Calculated properties

1. an O dangling bond (backed by one Al and one H) near the interface of amorphous Al2O3 on monolayer WSe2, 0.9 Å into the amorphous Al2O3 from interface 2, total charge 0, reaction: O-H + H′2 → O-H′ + HH′: HSE06+D3(BJ) (remark: one path at one site in one model; an end point may not be fully relaxed; not checked against measurements) reaction energy (final less initial state) 0.00 eV
2. SiO$_{2}$ on strained Si$_{0.5}$Ge$_{0.5}$(001), lattice-matched in-plane to Si, Si dangling bond (backed by two Si and one Ge, a centre of the Pb family) near the interface, 0.9 Å into the Si0.5Ge0.5 from interface 1, total charge 0, reaction: Si-H → bare Si + H in a nearby bond: DFT (r2SCAN) (remark: one path at one site in one model; the products have a lower arrangement; the same calculation in HSE06 missed its lab check) reaction energy (final less initial state) 1.88 eV
3. Si dangling bond with one Ge, one O and one Si neighbour near the interface of HfO$_{2}$/SiO$_{2}$ on (001)-oriented Si$_{0.5}$Ge$_{0.5}$ strained to Si, 0.4 Å into the Si0.5Ge0.5 from interface 4, the lower (001) face of Si0.5Ge0.5 against SiO2, total charge 0, reaction: Si-H + H2O → Si-OH + H2: hybrid DFT (HSE06) (remark: one path at one site in one model; the molecule starts bonded to another atom; the products have a lower arrangement; not checked against measurements) reaction energy (final less initial state) 0.98 eV
4. normal Si-O bond near the interface of a-HfO$_{2}$ on a-SiO$_{2}$, 1.3 Å into the amorphous SiO2 from interface 1, total charge 0, reaction: among the atoms of Si-O + HCl, a step that breaks Cl-H and forms O-H and Si-Cl: r²SCAN+rVV10 (remark: one path at one site in one model; not checked against measurements) reaction energy (final less initial state) 2.55 eV
5. unsaturated Ge bond with Ge_2Si back-bonds near the SiO$_{2}$/Si$_{0.25}$Ge$_{0.75}$(001) interface, Si$_{0.25}$Ge$_{0.75}$ being strain-free, 0.5 Å into the Si0.25Ge0.75 from interface 2, total charge 0, reaction: Ge• + HCl → Ge-Cl + H: hybrid DFT (HSE06) (remark: one path at one site in one model; not checked against measurements) reaction energy (final less initial state) 1.20 eV
6. germanium dangling bond back-bonded to three germanium atoms near the interface of GeO$_{2}$ with Ge(001), 0.9 Å into the Ge from interface 1, total charge 0, reaction: Ge-F + H2O → Ge-OH + HF: r²SCAN+rVV10 (remark: one path at one site in one model; not checked against measurements) reaction energy (final less initial state) 0.24 eV
7. DB_Si (Ge2Si back-bond configuration) near the Si$_{0.75}$Ge$_{0.25}$(001)/SiO$_{2}$/HfO$_{2}$ interface (Si$_{0.75}$Ge$_{0.25}$ at the in-plane lattice constant of Si), 0.6 Å into the Si0.75Ge0.25 from interface 4, the lower (001) face of Si0.75Ge0.25 against SiO2, total charge 0, reaction: Si-F → bare Si + F in a nearby bond: HISS (remark: one path at one site in one model; not checked against measurements) reaction energy (final less initial state) 2.02 eV
8. oxygen vacancy near the HfO$_{2}$/Si(001) interface, 6.5 Å into the amorphous HfO2 from interface 1, the upper (001) face of Si against HfO2, total charge +2, reaction: H in the O vacancy + H on a nearby anion → the vacancy + H2: HISS (remark: one path at one site in one model; the end was held apart, and is no minimum; the H2 is bound to the site; not checked against measurements) reaction energy (final less initial state) 1.18 eV
9. near-interface indium dangling bond (backed by two arsenic atoms and one oxygen atom) in a stack of HfO$_{2}$ on indium-terminated InAs(001), 0.3 Å into the InAs from interface 1, the upper cation-terminated (001) face of InAs against HfO2, total charge 0, reaction: among the atoms of In• + HF, a step that breaks As-In and F-H and forms As-H: HISS (remark: one path at one site in one model; the start was held apart, and is no minimum; the path dips below its start; not checked against measurements) reaction energy (final less initial state) -0.49 eV
10. N vacancy close to the GaN(1-100)/SiO$_{2}$ interface, 6.2 Å into the GaN from interface 1, total charge +2, reaction: H in the N vacancy → the vacancy + H on a nearby anion: DFT (r2SCAN) (remark: one path at one site in one model; not checked against measurements) reaction energy (final less initial state) 1.19 eV
11. As DB (AsGaIn back-bonded) near Al$_{2}$O$_{3}$/In$_{0.5}$Ga$_{0.5}$As(001) with As termination, 1.4 Å into the In0.5Ga0.5As from interface 2, the lower As-terminated (001) face of In0.5Ga0.5As against Al2O3, total charge 0, reaction: among the atoms of As-Cl + H2O, a step that breaks As-Cl, Al-O, Al-O and O-H and forms As-O, O-H, O-Al, Al-Cl and Al-O: HISS (remark: one path at one site in one model; an end point may not be fully relaxed; the path dips below its start; not checked against measurements) reaction energy (final less initial state) 1.37 eV
12. threefold-coordinated Ga with a dangling bond, bonded to two As and one O, near the interface of Al$_{2}$O$_{3}$ on the Ga-terminated GaAs(001) surface, 0.8 Å into the GaAs from interface 1, the upper cation-terminated (001) face of GaAs against Al2O3, total charge 0, reaction: among the atoms of Ga• + HF, a step that breaks As-Ga, Al-O and F-H and forms Al-F: hybrid DFT (HSE06) (remark: one path at one site in one model; an end point may not be fully relaxed; not checked against measurements) reaction energy (final less initial state) -0.95 eV
13. silicon dangling bond back-bonded to three silicon atoms near the interface of Al$_{2}$O$_{3}$ with Si(001), 0.5 Å into the Si from interface 2, the lower (001) face of Si against Al2O3, total charge 0, reaction: among the atoms of Si• + HCl, a step that breaks O-H: DFT (r2SCAN) (remark: one path at one site in one model; the start was held apart, and is no minimum; the path dips below its end; the start differs between HSE06 and r2SCAN; not checked against measurements) reaction energy (final less initial state) 0.20 eV
14. a regular Si-Si bond near the interface of SiO2 on Si0.75Ge0.25(001) strained to Si, 1.6 Å into the Si0.75Ge0.25 from interface 1, total charge 0, reaction: Si-Si + H2S → Si-SH + H-Si: hybrid DFT (HSE06) (remark: one path at one site in one model; an end point may not be fully relaxed; the reactants have a lower arrangement; the products have a lower arrangement; not checked against measurements) reaction energy (final less initial state) 1.05 eV
15. near-interface Ga dangling bond backed by three N, SiO$_{2}$ on the polar faces of Al$_{0.25}$Ga$_{0.75}$N, 0.6 Å into the Al0.25Ga0.75N from interface 1, the metal face, (0001), of Al0.25Ga0.75N against SiO2, total charge 0, reaction: among the atoms of Ga-H + H′2, a step that breaks Ga-H and H-H and forms Ga-O and H-H: HISS (remark: one path at one site in one model; the H2 is bound to the site; the products have a lower arrangement; not checked against measurements) reaction energy (final less initial state) 0.61 eV